| formula | space group | system | theory | remark | result |
|---|---|---|---|---|---|
| interstitial N at the NiAl(110)/Ru(0001) coincidence interface | - | one solute atom per 0.93 nm², matched at 8:15 surface cells, rotated by 30°, Ru strained by -0.2% and -2.2% | RPBE | the same calculation in r2SCAN missed its lab check; an idealized interface, with no sites tried inside the Ru; the conductor would break within itself first | Rice-Wang ΔW_sep per solute, solute retained on the cleaved Ru surface (< 0 embrittling) -1.52 eV |
| barium monogermanide | No. 63 | r2SCAN structure, axes c < a < b | PBEsol + Boltzmann transport with a constant mean free path | not checked against measurements | relative resistivity change in a transverse magnetic field (orbital effect, averaged over three axes, B times mean free path of 100 T nm) 2.1 %; relative resistivity change in a transverse magnetic field (orbital effect, averaged over three axes, B times mean free path of 1000 T nm) 99 %; ordinary (orbital) longitudinal magnetoresistance averaged over three axes at a field–mean-free-path product of 100 T nm 0.31 %; ordinary (orbital) longitudinal magnetoresistance averaged over three axes at a field–mean-free-path product of 1000 T nm 5.3 % |
| Hf₀.₅Zr₀.₅O₂ with the monoclinic P21/c structure and 6.25% cationic substitution by Si | - | clamped to the polar phase's (001) plane at -1% biaxial strain, in its own lowest orientation, one quasi-random Hf15Zr15Si2O64 cell | r2SCAN | not checked against measurements; the monoclinic phase is strongly distorted | computed energy gap (counting any defect levels) 4.52 eV |
| Na₃AgIn₂ | No. 227 | r2SCAN structure | HSE06 + Boltzmann transport with a constant mean free path | not checked against measurements | relative resistivity change in a transverse magnetic field (orbital effect, averaged over three axes, B times mean free path of 100 T nm) 4.0 %; relative resistivity change in a transverse magnetic field (orbital effect, averaged over three axes, B times mean free path of 1000 T nm) 59 %; ordinary (orbital) longitudinal magnetoresistance averaged over three axes at a field–mean-free-path product of 100 T nm 2.0 %; ordinary (orbital) longitudinal magnetoresistance averaged over three axes at a field–mean-free-path product of 1000 T nm 24 % |
| zircon-type ZrSiO₄ | - | oxygen–zirconium divacancy (V_O–V_Zr), in its lowest form at each charge | r2SCAN | not checked against measurements | (2-/0) defect level above the top of the valence band 0.78 eV; d(ET − EV)/dp, 0/-2 level 12 meV/GPa; shift per unit pressure of the (0/-2) trap depth measured from the conduction band edge, EC − ET 16 meV/GPa |
| a free-standing (110) film of 8 cation layers cut from polar orthorhombic (Pca21) ZrO2 | - | polar axis c, with 3 × (O added as a peroxide) on each face per 37 Å² cell | r2SCAN+rVV10 | not checked against measurements | average bond length in cation layer 1 from the surface (averaged over both surfaces) 2.122 angstrom; average bond length in cation layer 2 from the surface (averaged over both surfaces) 2.147 angstrom; average bond length in cation layer 3 from the surface (averaged over both surfaces) 2.148 angstrom; average bond length in cation layer 4 from the surface (averaged over both surfaces) 2.147 angstrom |
| CH₃C(O)NCH on the (111) surface of copper | - | - | rev-vdW-DF2 | - | shortest C-Cu distance (adsorbate C, surface Cu) 1.93 angstrom; shortest N-Cu distance (adsorbate N, surface Cu) 2.03 angstrom; shortest O-Cu distance (adsorbate O, surface Cu) 2.15 angstrom; r_max(C–H), adsorbate-internal bonds 1.10 angstrom; r_max(C–N), adsorbate-internal bonds 1.39 angstrom; adsorbate C–C bond length 1.50 angstrom |
| gaseous AsH2(OiPr) | - | name: isopropoxyarsine | B2GP-PLYP-D3(BJ)//ωB97X-D3(BJ) | not checked against measurements | vertical IP 10.08 eV |
| the gas-phase ion-pair formation e⁻ + InCl(NEt2) → In(NEt2)⁺ + Cl⁻ + e⁻ | - | - | ωB97M-V//ωB97X-D3(BJ) | not checked against measurements | thermodynamic energy threshold E_thr at 0 K 5.63 eV |
| Mo₃Al | No. 223 | suspended (111)-oriented film, 0.46 nm in thickness,, 7 atomic layers, both faces Al-terminated, 300 K, current along [10-1], by projection on atomic spheres | r2SCAN | - | layer-resolved ballistic conductance fraction (layer 1 from the top, Al plane) 2.2 %; layer-resolved ballistic conductance fraction (layer 2 from the top, Mo plane) 33.5 %; layer-resolved ballistic conductance fraction (layer 3 from the top, Al plane) 0.8 %; layer-resolved ballistic conductance fraction (layer 4 from the top, Mo plane) 25.5 %; layer-resolved ballistic conductance fraction (layer 5 from the top, Al plane) 0.8 %; layer-resolved ballistic conductance fraction (layer 6 from the top, Mo plane) 34.9 % |
| clean (100) facet of the cubic polymorph of TaN (distorted structure) | - | F atom (in C4F2; bonded to C; one of 2 alike) of reacted hexafluorobutadiene (split into C4F2 (on N and Ta) and 4 × F (on Ta)), coverage 0.65 per nm² | r2SCAN ΔSCF on r2SCAN+rVV10 geometries | its lab check passed, but had no case like this; the thin slab distorts; the surface is metastable, as it has a lower form; the slab is probably too thin, so it may be 0.4 eV off; other products may be lower | F 1s core-level binding energy (CLBE, Fermi-level reference, aligned to one measured peak) 686.47 eV |
| hydroxylated (0001) surface of α-quartz SiO₂ with 9.7 geminal silanol groups nm⁻² | - | etch step (*O)2Si(OH)2 + HF(g) → (*O)2SiF(OH) + H2O(g) (HF replacing OH), 1.44 nm² cell | transition-state theory on r2SCAN+rVV10 | this method missed its lab check on barriers | base-10 logarithm of the forward rate per unoccupied site in s⁻¹, from the gas at 1 Torr, 25 °C -5.6; base-10 logarithm of the forward rate per unoccupied site in s⁻¹, from the gas at 1 Torr, 250 °C -2.3; base-10 logarithm of the forward rate per unoccupied site in s⁻¹, from the gas at 1 Torr, 600 °C -0.5; log10 k (k in s⁻¹) at 25 °C, starting from the adsorbed state -4.6; log10 k (k in s⁻¹) at 250 °C, starting from the adsorbed state 2.7; log10 k (k in s⁻¹) at 600 °C, starting from the adsorbed state 6.5 |
| AlH₂F on the (0001) surface of ruthenium | - | - | detailed balance with unit sticking on RPBE//rev-vdW-DF2 | the same calculation in rev-vdW-DF2 missed its lab check on binding energies | log10(k_des/s⁻¹) at 200 °C -13.8; log10(k_des/s⁻¹) at 300 °C -8.5; log10(k_des/s⁻¹) at 400 °C -4.9 |
| β-gallia | - | vacancy–H complex (V_O–Hᵢ), on the O site with 3 Ga neighbours at a mean 1.91 Å, net spin 0 μB at charge +3 and 1 μB at charge +2, in a metastable form at charge +3 | r2SCAN | it has rearranged away from the named sites; one charge is never the lowest (negative U); the pair isn't bound at some charges; one vibration describes it poorly; from an extrapolated curve; such values missed their lab check | Huang–Rhys factor S for relaxation in charge state +2 from the geometry of charge state +3 56 |
| N_O defect in a-In-Ga-Zn-O with a cation ratio of In:Ga:Zn = 5:1:3 | - | at an O site originally bonded to Zn at 1.91 Å, Zn at 1.98 Å, In at 2.16 Å, In at 2.23 Å | HISS | a learned potential made the glass; not checked against measurements, and a related check on crystals missed; a single hole may be bound too weakly; one site in one model | donor ionization energy (0/+) 0.82 eV; (-/0) defect level below the bottom of the conduction band 1.68 eV; (0/+) defect level above the top of the valence band 2.14 eV; acceptor ionization energy (-/0) 1.28 eV |
| β-carborundum | - | substitutional Se on the C site (Se_C), charge +1, 1 unpaired electron, no free-carrier scattering, 1e20 defects/cm³ | HSE06 (partly with r2SCAN force constants) + T-matrix and Boltzmann transport | the same calculation in r2SCAN missed its lab check on dopants that give free carriers; leaves out scattering by the defect's spin or reorientation | ⟨τph-def⁻¹⟩ at 2 THz (mass difference only) 0.44 ns⁻¹; ⟨τph-def⁻¹⟩ at 3 THz (mass difference only) 3.0 ns⁻¹; ⟨τph-def⁻¹⟩ at 4 THz (mass difference only) 15 ns⁻¹; ⟨τph-def⁻¹⟩ at 6 THz (mass difference only) 240 ns⁻¹; ⟨τph-def⁻¹⟩ at 8 THz (mass difference only) 110 ns⁻¹; ⟨τph-def⁻¹⟩ at 12 THz (mass difference only) 60 ns⁻¹ |